With GGA-PBEsol, we obtain for MgZnSiO<sub>4</sub> [No. 74] ((001) in-plane biaxial strain of +1.6%) a length of lattice vector a of 5.719 angstrom, a lattice parameter b of 5.851 angstrom, a lattice parameter c of 8.368 angstrom, a mass per unit volume of 4.312 g/cc, an average nearest-neighbor distance of 1.859 angstrom and a min. Zn–1NN distance of 2.046 angstrom.
With GGA-PBEsol, we obtain for cobalt (Co) [No. 229] (remark: doubtful: the cell is unstable against strain in DFT) a c<sub>11</sub> of 205.5 GPa, a c<sub>12</sub> of 256.4 GPa and a c<sub>44</sub> of 157.2 GPa.
With PBEsol0, we obtain for ordered AlTe<sub>0.5</sub>Se<sub>0.5</sub> [No. 160] a calculated minimum direct band gap of 2.505 eV.
Calculations on Sr<sub>2</sub>BiFeO<sub>6</sub> [No. 225] with GGA-PBEsol (remark: not the ground state) yield a total magnetic moment per atom of 0.29 Bohr magnetons per atom.